Simulation summary

formula, symmetry, case, theory, result
PtAgCuAl, #47, -0.5% uniaxial deformation along [010], TPSS, density of states N(E) averaged over approximately EF ± 0.2 eV 0.368 states/eV per atom; mean magnitude of the group velocity on the Fermi surface 7.245 10⁵ m/s
Sr2TiNbO6, P4/mmm, +1.5% uniaxial strain along [100], PBEsol, "density of states N(E) averaged over approximately EF ± 0.2 eV 0.196 states/eV per atom; energy difference ΔE with respect to the unstrained lattice 2.613 meV per atom; uniaxial stress (+ tensile, − compressive) 4.628 GPa"